Calculations on (cyclopentadienyl)tris(dimethylamido)hafnium adsorbed on a full inhibitor layer of acetic acid (bound by AcOH + OH* → C2H3O2* + H2O; 6.7 per nm²), less one molecule per cell, on amorphous HfO2 with 6.7 OH per nm² (1.19 nm² cell) with ωB97M-V//r2SCAN+rVV10 (remark: not checked against measurements; a better pose may have been missed; one patch of a glass that a learned potential made) yield an adsorption energy of the intact molecule, negative when bound of -0.90 eV.
Calculations on the reaction O-H* + O-GaMe2* → (O)2GaMe* + CH4 (later ligand exchange; following O-H* + GaMe3 → O-GaMe2* + CH4; the grafted Ga is bonded to one O and one OH of the surface) on hydroxylated rutile SnO2(110) with 4.7 on-top OH and 4.7 bridging OH per square nanometre (1.29 nm² cell) with ωB97M-V//r2SCAN+rVV10 (remark: r2SCAN+rVV10 missed its lab check on barriers; other bonds change too; sensitive to the slab's thickness) yield an E_act of 1.48 eV and a reverse barrier from the adsorbed products of 0.76 eV.
With r2SCAN on HSE06 geometries, we obtain for the (Al_{Zn}–V_{Zn}) defect complex in InGaZnO4 (indium gallium zinc oxide) (space group #10) (Ga and Zn ordered in rows, charge 0, spin 1/2, about C1 symmetry, nucleus: Al with 5 O at 1.81 to 1.98 Å, part of the defect, 4.08 Å from the atom with the most spin) (remark: this charge is never the stable one) an aluminum-27 nuclear quadrupole coupling eQV_zz/h of 3.36 MHz and a N↑ − N↓ in the atom's Voronoi cell of 0.000 electrons.
With LC-ωPBE-D3(BJ)/SMD//B3LYP-D4 with no outer waters, we obtain for the aqueous conversion of [Pb(C6H5N3)(H2O)4]²⁺ (roughly square pyramidal, singlet, ligand bound by 1 ring N, protonated at ring N) to [Pb(C6H5N3)(H2O)5]²⁺ (octahedral, singlet, ligand bound by 1 ring N, protonated at ring N) (balanced by liquid water; ligand, in any protonation state: benzotriazole) (remark: not checked against measurements) a standard Gibbs energy change at 25 °C of 14.1 kJ mol⁻¹.